{"compound": "Ta2Nb3P5", "space_group": "P-6m2", "system": "neutral P vacancy (site 3 of 3), 30-atom cell, from the pure elements", "method": "r2SCAN+rVV10", "remark": "doubtful: it includes the strain energy of another functional's geometry", "formation energy [eV]": 3.85}
{"compound": "MgZnO2", "space_group": "P3m1, #156", "system": "neutral O vacancy (VO) (site 6 of 6), 36-atom cell, from the pure elements", "method": "MACE-MPA-0 (machine-learned potential)", "formation energy [eV]": 4.83}
{"compound": "Al2PAs", "space_group": "R3m, #160", "system": "neutral Li in an interstitial position (Li_i), 28-atom cell, from the pure elements", "method": "r²SCAN", "formation energy [eV]": 0.44}
{"compound": "Al2InGaO6", "space_group": "P-3m1", "system": "neutral O vacancy (next to 1 Al and 3 Ga), 30-atom cell, from the pure elements", "method": "GGA-PBE", "formation energy [eV]": 5.08}
{"compound": "CSi7", "space_group": "Amm2, #38", "system": "neutral Si-on-C antisite (SiC), 32-atom cell, C-rich", "method": "r²SCAN", "remark": "doubtful: it includes the strain energy of another functional's geometry", "formation energy [eV]": -2.17}
{"compound": "CuAu-ordered InAlAs2", "space_group": "P-4m2, #115", "system": "neutral As-on-Al antisite (AsAl), under +2% of biaxial strain in the (001) plane, 32-atom cell, from the pure elements", "method": "DFT-LDA", "formation energy [eV]": 2.09}
{"compound": "WMoS4", "space_group": "P-6m2", "system": "neutral S vacancy (next to 3 Mo), under +2.25% of biaxial strain in the (0001) plane, 24-atom cell, from the pure elements", "method": "MACE-MPA-0+D3(BJ) (machine-learned potential)", "formation energy [eV]": 3.13}
{"compound": "GaAl2PAs2", "space_group": "P3m1, #156", "system": "neutral As-on-Ga antisite (AsGa), 24-atom cell, from the pure elements", "method": "GGA-PBEsol", "remark": "doubtful", "formation energy [eV]": 2.03}
{"compound": "HfTiSiGe", "space_group": "P1, #1", "system": "neutral Hf vacancy (VHf) (next to 3 Ge and 4 Si), 32-atom cell, from the pure elements", "method": "r2SCAN+SOC", "remark": "doubtful: it includes the strain energy of another functional's geometry", "formation energy [eV]": 2.68}
{"compound": "Cd3SeTe2", "space_group": "P63mc, #186", "system": "neutral Se vacancy (VSe), 36-atom cell, from the pure elements", "method": "GGA-PBE", "formation energy [eV]": 2.39}
{"compound": "K4NaCl5", "space_group": "I4/m, #87", "system": "neutral H in an interstitial position (H_i), 30-atom cell, from the pure elements", "method": "GGA-PBEsol", "formation energy [eV]": 2.28}
{"compound": "Al4GeSiS10", "space_group": "Pmn21", "system": "neutral S interstitial, 32-atom cell, from the pure elements", "method": "PBE+D3", "remark": "doubtful: it includes the strain energy of another functional's geometry", "formation energy [eV]": 0.26}
{"compound": "Rb2K3Ba3", "space_group": "Pmma, #51", "system": "neutral Rb vacancy (VRb) (14-fold site), 32-atom cell, from the pure elements", "method": "GGA-PBEsol", "formation energy [eV]": 0.40}
{"compound": "In2PAs", "space_group": "Pmm2, #25", "system": "neutral P vacancy (VP) (site 3 of 3), 24-atom cell, from the pure elements", "method": "SevenNet-l3i5 (machine-learned potential)", "formation energy [eV]": 1.91}
{"compound": "Nb3MoN4", "space_group": "Pmm2", "system": "neutral Nb vacancy (site 3 of 3), 32-atom cell, from the pure elements", "method": "GGA-PBEsol", "formation energy [eV]": 2.51}
{"compound": "thortveitite-type Y2Si2O7", "system": "neutral interstitial Y (Y_i), 33-atom cell, from the pure elements", "method": "MACE-MPA-0 (machine-learned potential)", "formation energy [eV]": 3.40}
{"compound": "SnSi3", "space_group": "R-3m", "system": "neutral Si vacancy (next to 3 Si and 1 Sn), 32-atom cell, Si-rich", "method": "PET-MAD-S 1.6 (machine-learned potential)", "remark": "doubtful: a label or description may not fit the structure that was computed", "formation energy [eV]": 1.10}
{"compound": "Mo6GaSb", "space_group": "Pm-3, #200", "system": "neutral Sb vacancy (VSb), 32-atom cell, from the pure elements", "method": "GGA-PBE", "formation energy [eV]": 1.87}
{"compound": "ScInO3", "space_group": "R32, #155", "system": "neutral Sc vacancy (VSc), 40-atom cell, from the pure elements", "method": "AM05", "remark": "doubtful: it includes the strain energy of another functional's geometry", "formation energy [eV]": 13.35}
{"compound": "GeSi6", "space_group": "Cm, #8", "system": "neutral Si-on-Ge antisite (SiGe) (site 2 of 2), 42-atom cell, Si-rich", "method": "r²SCAN", "formation energy [eV]": 0.00}
{"compound": "Zn2SeTe", "space_group": "P3m1, #156", "system": "neutral Zn vacancy (VZn) (next to 3 Se and 1 Te), 36-atom cell, from the pure elements", "method": "GGA-PBE", "remark": "doubtful", "formation energy [eV]": 2.24}
{"compound": "In", "space_group": "R-3m", "system": "neutral In interstitial, 27-atom cell, from the pure elements", "method": "GGA-PBEsol", "remark": "doubtful: the cell, or its vacuum, may be too small for this result", "formation energy [eV]": 0.76}
{"compound": "kesterite Cu2ZnSnS4", "system": "neutral interstitial Sn (Sn_i), 32-atom cell, from the pure elements", "method": "GGA-PBE", "formation energy [eV]": 2.22}
{"compound": "In4PAs3", "space_group": "R3m", "system": "neutral In vacancy (site 4 of 4), 32-atom cell, from the pure elements", "method": "GGA-PBE", "formation energy [eV]": 3.34}